Calculated properties

W3Al8 (C2/m), (100) surface, 13.4 Å film by HSE06 (remark: doubtful: it includes the strain energy of another functional's geometry) → surface formation energy 2.63 J/m2